We ran RPBE ΔSCF on r2SCAN+rVV10 geometries on a surface W atom (bonded to O and 10 W, and to Zn of the adsorbate; 1.2 Å below the adsorbate-free surface's top heavy atom; one of 2 alike) beside the adsorbed product of the step ZnEt2 → ZnEt* + Et* on p(2×1)-O/W(110) (0.5 ML, threefold hollow) (θ = 0.88 nm⁻²) (remark: its lab check passed, but had no case like this; the product may have lower forms) and found that its W 4f7/2 BE (vs. E_F, one-point calibration to experiment) is 31.36 eV and its E_B(W 4f7/2) − E_B(substrate W 4f7/2) is -0.03 eV.